DFT results

- β-ZrF₄(100) slab with one ZrF₄ unit added, ligand transfer F* + SOCl2 → Cl* + SOFCl, which hands Cl to the added Zr atom (originally bonded to 6 F), 1.54 nm² surface cell: r2SCAN+rVV10 length of the new Cl-Zr bond in the product 2.33 Å